{"formula": "trigonal Cd2SnSe2Te (11-20) surface", "sg": "No. 156", "case": "d_slab = 6.3 Å", "xc": "GGA-PBE", "remark": "doubtful: it includes the strain energy of another functional's geometry", "surface energy γ [J m-2]": 0.41}
{"formula": "Ba2LiOsO6", "sg": "Fm-3m", "case": "W substituting for Os, 1 in 4", "xc": "DFT-LDA", "lattice parameter a [Å]": 7.999, "doped-site bond distance d_avg, averaged over the 6 nearest neighbours [Å]": 1.926, "relative change in volume per atom [%]": 0.757}
{"formula": "monoclinic Ti3ZrSi4", "sg": "No. 6", "case": "Ti-site Ag (Ag_Ti) (site 2 of 3), substitution level 1/12", "xc": "r²SCAN", "density of states within about 0.4 eV of the Fermi energy [states/eV per atom]": 0.418}
{"formula": "monoclinic TaTiGe2Si2 (100) surface", "sg": "No. 5", "case": "d_slab = 4.2 Å", "xc": "GGA-PBEsol", "surface energy γ [J m-2]": 1.65}
{"formula": "tetragonal PbMgF4", "sg": "No. 123", "xc": "PET-MAD-S 1.6 (machine-learned potential)", "mean atomic volume [Å3/atom]": 13.4}
{"formula": "monoclinic WTa3Ge4Si4", "sg": "No. 8", "xc": "MACE-MPA-0 (machine-learned potential)", "B0 [GPa]": 175}
{"formula": "Pt2PbSnS3Se5", "case": "two-dimensional structure", "xc": "GGA-PBE", "remark": "doubtful", "conduction band minimum below the vacuum level [eV]": 5.18}
{"formula": "monoclinic Al4As3P", "sg": "No. 6", "xc": "PET-OMAD-S (machine-learned potential)", "E_f [eV atom⁻¹]": -0.20}
{"formula": "Cd3SSeTe", "sg": "P3m1", "case": "As substituting for S (site 2 of 2), 1 in 6", "xc": "r²SCAN", "lattice parameter a [Å]": 4.362, "unit-cell parameter c [Å]": 21.67, "doped-site bond distance d_avg, averaged over the 4 nearest neighbours [Å]": 2.589, "relative change in volume per atom [%]": 0.116}
{"formula": "orthorhombic AlB2P3 (110) surface", "sg": "No. 36", "case": "d_slab = 15.5 Å", "xc": "GGA-PBE", "surface energy γ [J m-2]": 1.11}
{"formula": "Sn2Ge3Se2Te2S", "sg": "Cm", "xc": "GGA-PBEsol", "density ρ [g/cc]": 5.904, "average distance from each atom to its closest neighbor [Å]": 2.696, "lattice parameter a [Å]": 20.98, "lattice parameter b [Å]": 4.087, "unit-cell parameter c [Å]": 6.002, "lattice angle β of the conventional cell [°]": 100.2}
{"formula": "trigonal Ga3PAsSb", "sg": "No. 156", "case": "Sb-site Te (Te_Sb), x_Te = 25%", "xc": "PW91", "density of states within about 0.4 eV of the Fermi energy [states/eV per atom]": 0.148}
{"formula": "rhombohedral Ge3Si11", "sg": "No. 160", "xc": "HSE", "computed largest gap near EF [eV]": 0.953, "computed energy gap between occupied and unoccupied states [eV]": 0.953}
{"formula": "Ga5AlP6", "sg": "Pm", "case": "neutral Ga vacancy (site 4 of 5), 24-atom cell, from the pure elements", "xc": "GGA-PBE", "remark": "doubtful: it includes the strain energy of another functional's geometry", "energy of formation [eV]": 3.85}
{"formula": "zinc-blende AlP (110) surface", "sg": "No. 216", "case": "d_slab = 15.5 Å", "xc": "GGA-PBE", "IP [eV]": 5.72}
{"formula": "hexagonal MoTaC2", "sg": "No. 187", "case": "neutral interstitial H (H_i), supercell size: 36 atoms", "xc": "DFT-LDA", "density of states within about 0.4 eV of the Fermi energy [states/eV per atom]": 0.480}
{"formula": "orthorhombic MoTaSe4", "sg": "No. 59", "case": "two-dimensional structure, 2 layers thick", "xc": "PBE+D3(BJ)", "density of states within about 0.2 eV of the Fermi energy [states/eV per atom]": 0.585}
{"formula": "monoclinic SnGeS2Se2", "sg": "No. 6", "case": "two-dimensional structure, 2 layers thick", "xc": "r2SCAN+rVV10", "remark": "doubtful", "conduction band minimum below the vacuum level [eV]": 5.52}
{"formula": "orthorhombic Al3Pt2Nb", "sg": "No. 26", "xc": "GGA-PBE", "lattice parameter a [Å]": 4.153, "lattice parameter b [Å]": 8.291, "unit-cell parameter c [Å]": 5.469}
{"formula": "Ga2AlP2As", "sg": "P3m1", "xc": "PBE0", "computed largest gap near EF [eV]": 2.906, "computed energy gap between occupied and unoccupied states [eV]": 2.906}
{"formula": "fcc Co", "case": "substitutional Cu dopant (Cu_Co), substitution level 1/27", "xc": "GGA-PBE", "lattice parameter a [Å]": 3.519, "doped-site bond distance d_avg, averaged over the 12 nearest neighbours [Å]": 2.514, "relative change in volume per atom [%]": 0.325}
{"formula": "trigonal MnCdTe2 (11-20) surface", "sg": "No. 164", "case": "d_slab = 4.1 Å", "xc": "GGA-PBEsol", "average distance from each atom to its closest neighbor [Å]": 2.825, "z_max − z_min of the slab's atomic positions [Å]": 2.877, "separation of the closest pair of atoms [Å]": 2.797}
{"formula": "AlSc2N3", "sg": "Immm", "case": "(001) surface, 9.2 Å film", "xc": "revPBE", "conduction band minimum below the vacuum level [eV]": 1.81}
{"formula": "orthorhombic CoFeB2 (010) surface", "sg": "No. 26", "case": "d_slab = 3.9 Å", "xc": "GGA-PBEsol", "work function φ [eV]": 4.74}